{"formula": "ordered Mg0.75Zn0.25O", "sg": "P4/mmm, tetragonal", "case": "hole carriers", "xc": "HSE06+SOC", "S (600 K, doping 1e+18 cm⁻³) [μV/K]": 666, "S (600 K, doping 1e+19 cm⁻³) [μV/K]": 467, "S (600 K, doping 1e+20 cm⁻³) [μV/K]": 269, "S (600 K, doping 1e+21 cm⁻³) [μV/K]": 80}
{"formula": "SnTe (tin monotelluride)", "sg": "Pnma, orthorhombic", "case": "temp. 300 K", "xc": "r²SCAN+rVV10", "κ-weighted median phonon group velocity for transport along the most conductive direction [km s⁻¹]": 1.1, "median τph (heat carriers, highest-κ direction) [ps]": 8.9}
{"formula": "KPrP4O12", "sg": "P2_1, monoclinic", "xc": "DFT (r2SCAN)", "maximum longitudinal piezoelectric coefficient e33* [C m⁻²]": 0.33, "longitudinal piezoelectric d constant maximised over direction [pC/N]": 4.4, "largest shear piezoelectric strain coefficient [pC/N]": 5.6, "magnitude of dh [pC/N]": 4.0, "effective g33 along the optimum direction [mV m/N]": 71.5, "maximum k_t² [%]": 2.0}
{"formula": "ordered Hf0.25Zr0.75O2", "sg": "P1, triclinic", "xc": "DFT (r2SCAN)", "electronic band gap at 300 K from the r2SCAN meta-GGA [eV]": 3.81}
{"formula": "AgSb5O13", "sg": "Cmcm, orthorhombic", "case": "temp. 600 K", "xc": "DFT (r2SCAN)", "cubic anharmonic force as a percentage of the harmonic force at classical thermal displacements": 19, "% of heat-carrying phonon scattering from 4ph processes": 20, "wave-like tunneling share of κL in percent": 31}
{"formula": "BaCaZnSb2", "sg": "Cmc21", "xc": "r²SCAN+rVV10", "upper bound on the polar well depth [meV/atom]": 35.5, "energy of the nonpolar reference structure relative to the polar phase [meV/atom]": 35.5}
{"formula": "Sr2ScF7", "sg": "P21/c", "xc": "DFT (r2SCAN)", "average LO phonon energy [meV]": 50}
{"formula": "β-quartz-type beryllium fluoride", "xc": "DFT (r2SCAN)", "powder SHG coefficient [pm/V]": 0.00, "maximum second-order NLO coefficient d for co-polarized fundamental and SH waves [pm/V]": 0.00}